DFT results

gaseous SiCl2(OH)2, name: dichlorodihydroxysilane by ωB97M-V without VV10//ωB97X-D3(BJ) → magnitude of the dipole moment 0.45 D
amorphous In-Ga-Zn oxide (In:Ga:Zn = 4:1:1), O atom (bonded to 3 In and 1 Ga; 3.41 Å from the defect) at interstitial H (charge -1; as H on metal; nearest metals In at 1.8 Å, In at 2.0 Å, In at 2.4 Å, In at 3.2 Å and In at 3.6 Å) by r2SCAN (remark: such values missed their lab check; a learned potential made the glass; the structure isn't a minimum in HSE06; usually not the lowest form at this charge; includes a lasting rearrangement of the glass) → ¹⁷O quadrupolar coupling constant C_Q 1.89 MHz, η (EFG) 0.80
gaseous B(NMe3), name: (trimethylamine)boron by B2GP-PLYP-D3(BJ)//ωB97X-D3(BJ) (remark: not checked against measurements) → ionisation energy (vertical) 5.36 eV, AIE 5.16 eV
amorphous InGaZnO_x (In/Ga/Zn molar ratio 3/1/1), Ga atom (neighbours O at 1.93, 1.94, 1.98 and 1.98 Å; H at 1.74 Å; nearest metal In at 3.12 Å; 1.58 Å from the defect) at an O vacancy holding one H (charge +1; as H on metal; the missing O was bonded to 2 In and 1 Ga; nearest metals Ga at 1.6 Å, In at 2.2 Å, In at 2.6 Å, In at 3.2 Å and In at 3.6 Å) by LAK on r2SCAN geometries (remark: such values missed their lab check; a learned potential made the glass) → gallium-71 quadrupolar coupling C_Q 12.9 MHz, η (EFG) 0.40
third intermediate in the aqueous cleavage of the Si-O bond of SiF3-OSi(OH)3 (a cluster model of SiO2) by H2F3⁻, 3 further explicit waters, etchant at 1 mol/L, associative path; at this point: adduct by B3LYP-D4/C-PCM → Si(central)–O(leaving) bond length 1.920 Å
amorphous InGaZnO_x (In/Ga/Zn molar ratio 2/1/3), In atom (bonded to 4 O and 1 H; to 5 O without the defect; 2.05 Å from the defect) at an O vacancy holding one H (charge -1; as H on metal; the missing O was bonded to 2 In, 1 Ga and 1 Zn; nearest metals In at 2.1 Å, Zn at 2.1 Å, Ga at 2.1 Å, In at 2.2 Å and Zn at 3.3 Å) by HSE06 on r2SCAN geometries (remark: such values missed their lab check, which had only other elements; a learned potential made the glass; metals trap two of the electrons, and in HSE06 such forms are almost never as stable as charge +1; includes a lasting rearrangement of the glass) → ¹¹⁵In quadrupolar coupling constant C_Q -354 MHz
H3PO4-mediated Y–O bond scission in the Y2O3 model cluster Y(OH)F(H2O)-OY(OH)2(H2O) in water, 3 further explicit waters, etchant at 1 mol/L, a path on which the metal first binds the new group by ωB97M-V/C-PCM//B3LYP-D4 (remark: this method missed its lab check; the vibrations don't confirm a saddle; includes the metal's uptake of water; the metal may hold too few waters; forms with a further bridge, which can be much lower, were left out) → fourth transition-state free energy with respect to infinitely separated reactants (yttrium–oxygen bond cleavage, 25 °C) -161.9 kJ mol⁻¹
MeCp-covered Rh(111), 1.57 nm² cell by rev-vdW-DF2 → Φ at 2.5 adsorbates per nm² 3.66 eV, average net Bader charge on each adsorbate at 2.5 nm^-2 -0.25 e, Φ at 3.2 adsorbates per nm² 3.72 eV, average net Bader charge on each adsorbate at 3.2 nm^-2 -0.25 e
gas-phase reaction Al(CH3CH(CH3)O)(CH3)2 + SiF(OH)(OSiH3)2 → Al(OSiF(OSiH3)2)(CH3)2 + CH3CH(CH3)OH, second reactant: a molecular model of a silanol beside a fluoride; surface modeled: silica by PW6B95-D3(BJ)//ωB97X-D3(BJ) (remark: not checked against measurements; the pair has a much lower bound form, so the molecule may stay on the site instead; the new group bends back onto the metal, which a surface may not allow) → enthalpy of reaction at 298 K -37.5 kJ mol⁻¹
a-SiO2 with an OH site density of 4.1 sites/nm², pinacolborane adsorbed, 1.45 nm² cell, gas at 10 Pa by transition-state theory on ωB97M-V//r2SCAN+rVV10 (remark: not checked against measurements; one patch of a glass that a learned potential made; the slab has a lower form) → log10 of the equilibrium fractional coverage by the intact molecule at 250 °C, ignoring reactions -4.1
wurtzite-structure Ga0.75Sc0.25N with 12.5% of its cation sites occupied by In, stress-free, one quasi-random Ga30Sc12In6N48 cell by r2SCAN+rVV10 (remark: this method missed its lab check) → ε∞ (E ⊥ c) 5.83, extraordinary component of the high-frequency dielectric tensor, E ∥ c 6.02
hydrolysis of the Si–O bond in the SiO2 cluster model Si(OH)2F-OSiH3 by H2O in aqueous solution, 3 further explicit waters, in pure water, an alternative to the lowest path found, associative path by ωB97M-V/SMD//B3LYP-D4 (remark: this method missed its lab check) → Gibbs energy of activation at 25 °C taken as the largest increase from the reactants or any preceding minimum 65.4 kJ mol⁻¹
(0001) surface of β-Si3N4 with 6.0 OH and 6.0 NH groups per square nanometre, methoxo(methyl)bis(methylcyclopentadienyl)hafnium adsorbed, 1.50 nm² cell by optB88-vdW//r2SCAN+rVV10 (remark: not checked against measurements; the slab has a lower form) → adsorption energy for molecular (undissociated) adsorption, negative if favourable -1.27 eV
gas-phase reaction Y(EtCp)3 → Y(EtCp)2 + EtCp by r2SCAN-D4//PBE0-D3(BJ) (remark: not checked against measurements) → BDE at 298 K 371.6 kJ mol⁻¹
gaseous AlMe2Cl(PH3) by PBE0-D3(BJ) → R(Al-C), central atom-ligand 1.956 Å, R(Al-Cl), central atom-ligand 2.159 Å, R(Al-P), central atom-ligand 2.554 Å, q(Al) of the central atom, IAO 0.95 e, q_Bader(Al), central atom 2.33 e
the gas-phase dissociative electron attachment e⁻ + Ge(NH2)2 → Ge(NH2) + NH2⁻ by CCSD(T)//ωB97X-D3(BJ) (remark: not checked against measurements) → thermodynamic threshold energy at 0 K 2.89 eV